First-principles data

## Sc5Ru4Au in P4/mmm
r2SCAN+SOC results
remark: doubtful: it includes the strain energy of another functional's geometry
energy of formation: -0.70 eV per atom

## Y2Sc4InGaC2 in I4/mmm
vdW-DF2 results
energy of formation: -0.62 eV per atom

## Fe3CoPt4Ni6 in Pm
HSE06 results
remark: doubtful: it includes the strain energy of another functional's geometry
energy of formation: -0.19 eV per atom

## Mg$_{5}$Ta$_{4}$ in No. 139
GGA-PBEsol results
energy of formation: 0.19 eV per atom

## Al$_{2}$C$_{2}$Hf$_{3}$Nb in No. 156
HSE06 results
remark: doubtful: it includes the strain energy of another functional's geometry
energy of formation: -0.76 eV per atom

## V9Mo in C2/m
PET-MAD-S 1.6 (machine-learned potential) results
energy of formation: -0.05 eV per atom

## Ca$_{2}$MoO$_{5}$ in No. 5
GGA-PBEsol results
energy of formation: -2.66 eV per atom

## Mo$_{2}$S$_{3}$Te$_{3}$W in No. 8
rVV10 results
energy of formation: -0.47 eV per atom

## Cr$_{2}$O$_{8}$ScY in No. 119
GGA-PBEsol results
energy of formation: -2.60 eV per atom

## Ag$_{2}$Se$_{3}$Sn in No. 36
HSE06 results
energy of formation: -0.33 eV per atom

## Pb$_{4}$SnTe$_{5}$ in No. 139
HSE06 results
energy of formation: -0.43 eV per atom

## Au$_{5}$Sn in No. 12
GGA-PBEsol results
energy of formation: -0.05 eV per atom
measured: Au5Sn (ζ′, hcp, R32): formation enthalpy = -0.0601 eV/atom

## 6H-BaRuO3 in P63/mmc
LDA results
remark: doubtful: it includes the strain energy of another functional's geometry
energy of formation: -2.31 eV per atom

## Sb$_{2}$Te$_{3}$ (antimony telluride) in No. 164, 2D form, 1-layer
LDA results
remark: doubtful: it includes the strain energy of another functional's geometry
energy of formation: -0.04 eV per atom

## Ga$_{2}$OTi$_{6}$ in No. 225
r²SCAN results
energy of formation: -0.96 eV per atom

## Ni$_{4}$Pt$_{3}$ in No. 160
GGA-PBEsol results
energy of formation: 0.02 eV per atom